With r2SCAN-D4//ωB97X-D3(BJ), we obtain for the gas-phase dissociative electron attachment e⁻ + 1-C4F8 → CF2CFCF2 + CF3⁻ (parent molecule: octafluoro-1-butene) (remark: not checked against measurements) a thermochemical onset at 0 K of 1.76 eV. With transition-state theory on r2SCAN+rVV10, we obtain for the reaction [C6H5N]H* + Hf(NMe2)4 → [C6H5N]Hf(NMe2)3* + HNMe2 (Hf(NMe2)4 = tetrakis(dimethylamido)hafnium) at a full inhibitor layer of aniline (bound by aniline → C6H6N* + ½ H2; 2.0 per nm²), less one molecule per cell, on bare Co(0001) (1.47 nm² cell, gas at 10 Pa) (remark: not checked against measurements; with estimated vibrations) a log10 of the rate coefficient for desorption of the gaseous product in s⁻¹ at 250 °C of 12.2 and a log10 of the fraction of impinging molecules that react at 250 °C of -2.4.